Computed values

[r2SCAN+rVV10] aminated (001) surface of monoclinic HfO2, bearing bridging NH2 and OH at 3.8 and 3.8 nm⁻², respectively, after adsorbing 7.6 HF per nm², 1.05 nm² cell (remark: a rebuilt layer, which a real surface needn't reach; the starting surface has a lower form): mean net atomic charge (Bader) of added H with 1 N neighbours = 0.46 e, average H–N distance for added H with 1 bonded N neighbours = 1.042 angstrom
[r2SCAN+rVV10] α-cristobalite SiO2(101) with 4.9 preadsorbed F and 2.5 subsequently adsorbed HF per square nanometer, 1.63 nm² cell (remark: a rebuilt layer, which a real surface needn't reach): mean net atomic charge (Bader) of added F with 1 Si neighbours = -0.86 e, average F–Si distance for added F with 1 bonded Si neighbours = 1.567 angstrom
[r2SCAN+rVV10] initially bare (110)-oriented rutile TiO2 after replacement of 0.9 × 10¹⁴ O atoms/cm² with 2 Cl per atom removed, 1.15 nm² cell (remark: a rebuilt layer, which a real surface needn't reach; sensitive to the slab's thickness): mean net atomic charge (Bader) of added Cl with 2 Ti neighbours = -0.63 e, average Cl–Ti distance for added Cl with 2 bonded Ti neighbours = 2.455 angstrom
[r2SCAN+rVV10] Al(110) slab, initially bare, with Br surface coverage of 13.3 atoms per square nanometre, 0.90 nm² cell (remark: a rebuilt layer, which a real surface needn't reach): mean net atomic charge (Bader) of added Br with 1 Al neighbours = -0.77 e, average Br–Al distance for added Br with 1 bonded Al neighbours = 2.253 angstrom
[r2SCAN+rVV10] Mo(100) slab, initially bare, with F surface coverage of 7.6 atoms per square nanometre, 0.79 nm² cell (remark: r2SCAN+rVV10's magnetism here may be an artefact): mean net atomic charge (Bader) of added F with 2 Mo neighbours = -0.70 e, average F–Mo distance for added F with 2 bonded Mo neighbours = 2.103 angstrom
[r2SCAN+rVV10] Si(110), with one H on each top Si atom, after adsorbing 2.4 HCl per nm², 1.25 nm² cell (remark: a rebuilt layer, which a real surface needn't reach): mean net atomic charge (Bader) of added Cl with 1 Si neighbours = -0.78 e, average Cl–Si distance for added Cl with 1 bonded Si neighbours = 2.069 angstrom
[r2SCAN+rVV10] rearranged form of fluorinated β-Ga2O3(010), with terminal F and bridging F, after replacing 2.9 O per nm² by 2 F each, 1.37 nm² cell (remark: a rebuilt layer, which a real surface needn't reach): mean net atomic charge (Bader) of added F with 2 Ga neighbours = -0.75 e, average F–Ga distance for added F with 2 bonded Ga neighbours = 1.927 angstrom
[r2SCAN+rVV10] bixbyite-type In2O3(111) with 5.1 HBr per nm² adsorbed on the clean surface, 1.78 nm² cell (remark: a rebuilt layer, which a real surface needn't reach): mean net atomic charge (Bader) of added Br with 2 In neighbours = -0.57 e, average Br–In distance for added Br with 2 bonded In neighbours = 2.793 angstrom
[r2SCAN+rVV10] GaN (0001) face bearing H2O on one in four first-layer Ga atoms and OH on all the others, once it has adsorbed 3.8 HCl/nm², 1.05 nm² cell (remark: a rebuilt layer, which a real surface needn't reach; the polar slab has an unscreened field; the starting surface has a lower form): mean net atomic charge (Bader) of added H with 1 N neighbours = 0.39 e, average H–N distance for added H with 1 bonded N neighbours = 1.019 angstrom
[r2SCAN+rVV10] β-Si3N4(0001) with 6.0 NH2 and 6.0 NH per nm², after replacing 2.0 NH2 per nm² by F, 1.50 nm² cell: mean net atomic charge (Bader) of added F with 1 Si neighbours = -0.89 e, average F–Si distance for added F with 1 bonded Si neighbours = 1.607 angstrom
[r2SCAN+rVV10] HCl-covered Ge(100), 1.6 molecules/nm² adsorbed on the clean p(2×2) buckled-dimer reconstruction, 1.28 nm² cell: mean net atomic charge (Bader) of added H with 1 Ge neighbours = -0.28 e, average H–Ge distance for added H with 1 bonded Ge neighbours = 1.534 angstrom
[r2SCAN+rVV10] initially clean m-ZrO2(-111) with an adsorbed HBr density of 10.5 × 10¹⁴ cm⁻², 1.33 nm² cell (remark: a rebuilt layer, which a real surface needn't reach): mean net atomic charge (Bader) of added Br with 1 Zr neighbours = -0.59 e, average Br–Zr distance for added Br with 1 bonded Zr neighbours = 2.600 angstrom
[r2SCAN+rVV10] Pt(111) slab, initially bare, with Br surface coverage of 1.2 atoms per square nanometre, 0.80 nm² cell (remark: r2SCAN+rVV10's magnetism here may be an artefact): average Bader partial charge on added Br in an fcc hollow with 3-fold Pt coordination = -0.15 e, average Br-Pt bond length for added Br at an fcc hollow site bonded to 3 Pt = 2.571 angstrom
[r2SCAN+rVV10] AlN(10-10), with one NH2 on each top Al and one H on each top N, after replacing 1.1 NH2 per nm² by F, 0.93 nm² cell: mean net atomic charge (Bader) of added F with 1 Al neighbours = -0.90 e, average F–Al distance for added F with 1 bonded Al neighbours = 1.693 angstrom
[r2SCAN+rVV10] F-substituted a-Al2O3 (initially bare, 2.7 O nm⁻² replaced, 2 F for each), 1.11 nm² cell (remark: a rebuilt layer, which a real surface needn't reach; one patch of a glass that a learned potential made; the slab may be too thin): mean net atomic charge (Bader) of added F with 2 Al neighbours = -0.91 e, average F–Al distance for added F with 2 bonded Al neighbours = 1.871 angstrom
[r2SCAN+rVV10] amorphous InGaZnO4 with OH (rearranged, 0.9 HCl adsorbed per nm²), 1.16 nm² cell (remark: a rebuilt layer, which a real surface needn't reach; one patch of a glass that a learned potential made): mean net atomic charge (Bader) of added Cl with 1 In neighbours = -0.66 e, average Cl–In distance for added Cl with 1 bonded In neighbours = 2.407 angstrom
[r2SCAN+rVV10] hydroxylated wurtzite ZnO(0001) with 5.6 bridging OH per nm², after replacing 5.5 OH per nm² by Br, 1.08 nm² cell (remark: the polar slab has an unscreened field): mean net atomic charge (Bader) of added Br with 2 Zn neighbours = -0.55 e, average Br–Zn distance for added Br with 2 bonded Zn neighbours = 2.518 angstrom
[r2SCAN+rVV10] initially bare Ru(0001), after adsorbing 4.0 Cl per nm², 0.76 nm² cell: average Bader partial charge on added Cl in an fcc hollow with 3-fold Ru coordination = -0.49 e, average Cl-Ru bond length for added Cl at an fcc hollow site bonded to 3 Ru = 2.482 angstrom
[r2SCAN+rVV10] clean (100) surface of cubic TaN after uptake of 20.8 O atoms/nm², 0.77 nm² cell (remark: a rebuilt layer, which a real surface needn't reach; r2SCAN+rVV10's magnetism here may be an artefact; the slab may be too thin; the starting surface has a lower form): mean q_Bader of added O (bound to 2 Ta, at least one of them > 0.6 Å above the O) = -1.15 e, mean bond length d_O–Ta of an added O atom bound to 2 Ta with at least one of them over 0.6 Å higher than itself = 1.909 angstrom